## SrZnNiF₆ (space group P-31c)
r²SCAN+U results
number of 3d electrons per zinc atom in filled states: 10
occupied Zn 3d band center relative to the valence band maximum: -2.96 eV
number of 3d electrons per nickel atom in filled states: 8.1
occupied Ni 3d band center relative to the valence band maximum: -1.35 eV
number of 2p electrons per fluorine atom in filled states: 5.8
occupied F 2p band center relative to the valence band maximum: -2.73 eV

## Mn5SnCl12 (space group C2/m)
r²SCAN+U+rVV10 results
number of 3d electrons per manganese atom in filled states: 5.2
occupied Mn 3d band center relative to the valence band maximum: -3.38 eV
number of 5s electrons per tin atom in filled states: 2.0
occupied Sn 5s band center relative to the valence band maximum: -4.49 eV
number of 5p electrons per tin atom in filled states: 1.4
number of 3p electrons per chlorine atom in filled states: 5.6

## TlMnSn2Cl8 (space group P-1), 119Sn Mössbauer spectrum
r²SCAN+rVV10 results
isomer shift (IS) at the Sn site relative to CaSnO₃ or SnO₂: 3.88 mm/s
electric quadrupole splitting at the tin nucleus: 1.17 mm/s
main component V_zz of the EFG tensor at Sn: -13.2 ×10²¹ V/m²
η of the EFG at Sn: 0.64

## Pd₅Au₂Zn (space group I4/mmm)
r2SCAN results
mean atoms-in-molecules (AIM) basin volume for Pd: 15.3 Å³
mean atoms-in-molecules (AIM) basin volume for Au: 17.6 Å³
mean atoms-in-molecules (AIM) basin volume for Zn: 11.3 Å³

## CsRb₂Cl₃ (space group P-3m1)
r²SCAN + spin-orbit coupling results
spin splitting of the valence band: 0.00 meV
k-linear spin-splitting coefficient of the valence band: 0.00 eV Å
conduction-band spin splitting: 0.00 meV
coefficient α of the linear-in-k spin splitting in the conduction band: 0.00 eV Å

## C4H20MnN4Te2 (space group C2/c)
HSE06 results
calculated lowest direct bandgap: 2.39 eV
calculated SOC-corrected band gap: 2.27 eV

## Cd₃Ga₂Cl₈ (space group C2/m)
r²SCAN+rVV10 results
number of 4d electrons per cadmium atom in filled states: 10
occupied Cd 4d band center relative to the valence band maximum: -7.63 eV
number of 4s electrons per gallium atom in filled states: 1.9
occupied Ga 4s band center relative to the valence band maximum: -2.45 eV
number of 4p electrons per gallium atom in filled states: 0.8
number of 3p electrons per chlorine atom in filled states: 5.6

## Ag3MnBr7 (space group Cm)
r²SCAN+U+rVV10 results
magnetic moment: 0.30 μB/atom

## Ca₈In₂SiN₄ (space group Ibam)
r2SCAN results
ΔE_f: -1.01 eV per atom

## CaNiGa₅ (space group P4/mmm)
r2SCAN results
average Ca Bader charge: 1.23 e
average Ni Bader charge: -0.58 e
average Ga Bader charge: -0.13 e

## YCo₂NiB (space group P4/mmm)
r2SCAN results
average Y Bader charge: 1.63 e
average Co Bader charge: -0.27 e
average Ni Bader charge: -0.41 e
average B Bader charge: -0.68 e

## Ba₃CaMg₄ (space group P4/mmm)
r2SCAN results
average volume per atom: 39.2 Å³/atom

## Sr₄Ru₆O₁₈Cl (space group I23)
r2SCAN results
partial DOS of Sr 4d states at E_F per eV and Sr atom: 0.014
partial DOS of Ru 4d states at E_F per eV and Ru atom: 0.66
partial DOS of Cl 3p states at E_F per eV and Cl atom: 0.004
partial DOS of O 2p states at E_F per eV and O atom: 0.096

## Sn₅Sb₄Se (space group I4/mmm)
r²SCAN+rVV10 results
ε″ (interband, 3 eV): 9.2
ε″ (interband, 5 eV): 2.6

## Na₂CeMgTe₄ (space group P2/m)
r²SCAN+rVV10 shifted to the HSE06 gap results
n_b(589 nm): 2.93
n(589 nm) nearly ⊥ bc: 2.89
refractive index at 589 nm at 7° to the c axis: 2.97

## Na₂Tl₂PtO₆ (space group C2/m)
r²SCAN shifted to the HSE06 gap results
refractive index at 589 nm normal to the ab plane: 2.09
refractive index along the a axis at 589 nm: 2.52
n_b(589 nm): 2.56

## Ba12Pd6Ag (space group Im-3)
r2SCAN results
DOS at the Fermi level: 0.48 per eV per atom

## SrIrPdGa₂ (space group I-4m2)
r2SCAN results
average volume per atom: 19.4 Å³/atom

## La2Zn2N3 (space group C2/m)
r2SCAN results
ε″ (interband, 3 eV): 6.1
ε″ (interband, 5 eV): 9.2

## SrCaYBiO₆ (space group P-4n2)
r2SCAN results
hole effective mass in the ab plane: 2.0 mₑ
effective hole mass along the crystallographic c axis: 4.5 mₑ

## CrPd₆Cu (space group P4/mmm)
r2SCAN results
average Cr Bader charge: 1.05 e
average Pd Bader charge: -0.22 e
average Cu Bader charge: 0.29 e

## Ba₃In₂ (space group C2/c)
r2SCAN results
ħω_p: 1.51 eV
√⟨v_F²⟩: 2.36 ×10⁵ m/s
λ × ρ_0: 55.0 ×10⁻¹⁶ Ω m²
minimum plasma energy ħω_p: 1.30 eV
largest intraband plasma frequency: 1.67 eV
resistivity × MFP along the best axis: 46.4 ×10⁻¹⁶ Ω m²

## La₄RuCu₃ (space group P4/mmm)
r2SCAN results
ΔE_f: -0.12 eV per atom

## NbMo₂ (space group I4/mmm)
r2SCAN results
remark: metallic, and in good metals electrons carry most of the heat
electronic thermal conductivity at 300 K from the Wiedemann–Franz law (PBEsol): 160 W/mK
B/G: 2.35
P-wave velocity V_P: 6.25 km s⁻¹
sound velocity v_T (shear mode): 3.25 km s⁻¹
mean acoustic wave velocity: 3.64 km s⁻¹
T_Debye: 427 K
theoretical minimum κ_L: 1.1 W/mK

## Ni6AlGe (space group P4/mmm)
r2SCAN results
ε″ (interband, 0.5 eV): 52
ε″ (interband, 0.75 eV): 45
ε″ (interband, 1 eV): 46
ε″ (interband, 1.25 eV): 40
ε″ (interband, 1.5 eV): 30
ε″ (interband, 2 eV): 18

## LaYAu₄ (space group P4/mmm)
r2SCAN results
spectral position of the reflectivity minimum: 540 nm
R at the reflectance dip: 42 %

## La₅Co₂Ge (space group I4/mcm)
r2SCAN results
magnetic moment: 0.00 μB/atom

## YMgO (space group Cmce)
r2SCAN results
real part of the dielectric function at 633 nm: -3.2
imaginary part of the dielectric function at 633 nm: 4.9

## Y₅Ir₂Zn (space group I4/mcm)
r2SCAN results
ħω_p: 2.55 eV
√⟨v_F²⟩: 3.00 ×10⁵ m/s
λ × ρ_0: 24.4 ×10⁻¹⁶ Ω m²
minimum plasma energy ħω_p: 2.39 eV
largest intraband plasma frequency: 2.63 eV
resistivity × MFP along the best axis: 23.4 ×10⁻¹⁶ Ω m²

## RbScAu₂Sb₂ (space group P-3m1)
r²SCAN+rVV10 results
spectral position of the reflectivity minimum: 410 nm
R at the reflectance dip: 31 %

## In₅S₈ (space group F-43m)
r2SCAN results
average In Bader charge: 1.43 e
average S Bader charge: -0.89 e

## C₉H₆O₇Sr (space group P-1)
HSE06 results
calculated band gap E_g: 4.30 eV